When distorted 1T-niobium(IV) telluride is calculated with r2SCAN+rVV10, the nearest neighbours (Nb–Te) is 2.67 Å.
When perovskite dysprosium manganite is calculated with r2SCAN+U, the nearest neighbours (Mn–O) is 1.91 Å and the nearest neighbours (Dy–O) is 2.24 Å.
We ran r2SCAN+U on Nb<sub>2</sub>Mn<sub>4</sub>O<sub>9</sub> [P-3c1] and found that its nearest neighbours (Nb–O) is 1.90 Å and its nearest neighbours (Mn–O) is 2.08 Å.
We ran r2SCAN+U on SnCrO<sub>4</sub> [C2/m] and found that its nearest neighbours (Cr–O) is 1.89 Å and its nearest neighbours (Sn–O) is 2.03 Å.
When Cu<sub>4</sub>Pd<sub>5</sub> [I4/mmm] is calculated with r2SCAN, the nearest neighbours (Pd–Cu) is 2.63 Å and the nearest neighbours (Pd–Pd) is 2.66 Å.
When FeAlB<sub>2</sub>O<sub>6</sub> [R-3] is calculated with r2SCAN+U, the nearest neighbours (B–O) is 1.38 Å, the nearest neighbours (Al–O) is 1.92 Å and the nearest neighbours (Fe–O) is 2.05 Å.
When MgCaSrP<sub>2</sub> [Cmc2<sub>1</sub>] is calculated with r2SCAN+rVV10, the nearest neighbours (Mg–P) is 2.54 Å, the nearest neighbours (Ca–P) is 2.85 Å and the nearest neighbours (Sr–P) is 3.07 Å.
When AgAlSe<sub>2</sub>O<sub>8</sub> [C2/m] is calculated with r2SCAN, the nearest neighbours (Se–O) is 1.61 Å, the nearest neighbours (Al–O) is 1.85 Å and the nearest neighbours (Ag–O) is 2.45 Å.